4H-silicon carbide, Mo interstitial, 4H polytype, charge +1, spin 1/2, about C3v symmetry, nucleus: Si with 4 C at 1.86 to 1.89 Å, 4.91 Å from the atom with the most spin, mean of 3 alike / r²SCAN on HSE06 geometries (remark: the isotropic part lacks core polarization) / ²⁹Si a_iso: -6.31 MHz / anisotropic HF interaction constant b for ²⁹Si (defined by A∥ = a + 2b): -0.39 MHz